formula	symmetry	theory	result
half-Heusler ZrRhSb	-	DFT (PBEsol)	isotropic shear modulus μ (Hill approximation) 68.69 GPa; Hill-averaged Young's modulus 179.1 GPa; C11 239.7 GPa; C12 108.7 GPa; C44 70.89 GPa
NaGaSe₂	No. 166	PET-OMAD-S (machine-learned potential)	isotropic shear modulus μ (Hill approximation) 24.30 GPa; Hill-averaged Young's modulus 61.96 GPa; C11 87.27 GPa; C12 42.57 GPa; C13 21.53 GPa; C33 73.44 GPa
Al4PAs2Sb	I-42m	PET-OMat-S (machine-learned potential)	isotropic shear modulus μ (Hill approximation) 37.28 GPa; Hill-averaged Young's modulus 93.87 GPa; C11 99.30 GPa; C12 47.22 GPa; C13 48.36 GPa; C33 97.81 GPa
KGaO₂	No. 194	DFT (PBEsol)	isotropic shear modulus μ (Hill approximation) 60.56 GPa; Hill-averaged Young's modulus 155.3 GPa; C11 214.8 GPa; C12 100.2 GPa; C13 50.39 GPa
TiRu₃	No. 194	MACE-MPA-0 (machine-learned potential)	isotropic shear modulus μ (Hill approximation) 65.52 GPa; Hill-averaged Young's modulus 180.4 GPa; C11 327.6 GPa; C12 209.5 GPa; C13 183.1 GPa; C33 390.2 GPa
half-Heusler HfRhAs	F-43m	PET-OMat-S (machine-learned potential)	isotropic shear modulus μ (Hill approximation) 53.00 GPa; Hill-averaged Young's modulus 141.3 GPa; C11 191.3 GPa; C12 115.4 GPa; C44 66.29 GPa; isotropic Poisson ratio (VRH) 0.333
RbCuSe	No. 187	SevenNet-l3i5 (machine-learned potential)	isotropic shear modulus μ (Hill approximation) 17.93 GPa; Hill-averaged Young's modulus 45.88 GPa; C11 86.57 GPa; C12 37.43 GPa; C13 11.56 GPa; C33 44.79 GPa
Rh₅Zn	No. 123	SevenNet-0 (machine-learned potential)	isotropic shear modulus μ (Hill approximation) 47.43 GPa; Hill-averaged Young's modulus 131.6 GPa; C11 286.5 GPa; C12 122.7 GPa; C13 174.9 GPa; C33 224.6 GPa
Ni2AgSn2	P3m1	PET-OMat-S (machine-learned potential)	isotropic shear modulus μ (Hill approximation) 39.89 GPa; Hill-averaged Young's modulus 106.5 GPa; C11 162.7 GPa; C12 93.85 GPa; C13 70.47 GPa; C33 171.2 GPa
Ba2Ca2GaSn	P-1	PET-OMAD-S (machine-learned potential)	isotropic shear modulus μ (Hill approximation) 13.68 GPa; Hill-averaged Young's modulus 33.81 GPa; maximum zone-centre phonon frequency ω_max of the modelled cell 168.5 cm^-1; mixing enthalpy with respect to C2/m BaCaGa and C2/m BaCaSn -3.009 meV atom⁻¹; isotropic Poisson ratio (VRH) 0.236; isotropic aggregate VP 3.066 km s⁻¹
ordered Sr₂Sb₀.₂₅As₀.₇₅	No. 38	MACE-MPA-0 (machine-learned potential)	isotropic shear modulus μ (Hill approximation) 18.18 GPa; Hill-averaged Young's modulus 45.22 GPa; maximum zone-centre phonon frequency ω_max of the modelled cell 139.7 cm^-1; mixing enthalpy with respect to I4/mmm Sr₂Sb and I4/mmm Sr₂As 7.340 meV atom⁻¹; isotropic Poisson ratio (VRH) 0.243; isotropic aggregate VP 3.575 km s⁻¹
BaIr₂Co	No. 160	MACE-MPA-0 (machine-learned potential)	isotropic shear modulus μ (Hill approximation) 35.12 GPa; Hill-averaged Young's modulus 93.29 GPa; C11 219.6 GPa; C12 92.53 GPa; C13 26.02 GPa; C33 134.5 GPa